First-principles data

zincblende GaAs (F-43m), Ti at the Ga position, charge state -1, 2 unpaired electrons; HSE06 (remark: from a small supercell, whose images affect the defect strongly); isotropic on-site force constant of Ti 10.7 eV/Å²